Computed values

Task: estimate the r2SCAN result for the hafnium zinc arsenide Hf2ZnAs (P21/m).
Answer: bare Drude plasma energy 3.82 eV, minimum principal-axis bare plasma energy ħω_p,min 2.62 eV, lowest plasmon frequency 18.28 eV, solar absorptance of an opaque sample 49 %, T_lum (film thickness 10 nm) 28 % and width of the hyperbolic frequency range 0.00 eV

Q: What does r2SCAN give for NP-SnPdLa?
A: The La-5d N(EF) per eV per La atom is 0.84, the La-4f N(EF) per eV per La atom is 0.11, the Pd-4d N(EF) per eV per Pd atom is 0.36, the Sn-5s N(EF) per eV per Sn atom is 0.038 and the Sn-5p N(EF) per eV per Sn atom is 0.89.